Within MVS, Ge6SSe4Te [P3m1, #156] (remark: doubtful: the gap is so narrow that the bands may be inverted) is found to have a directionally averaged hole effective mass (harmonic mean) of 0.194 m_0.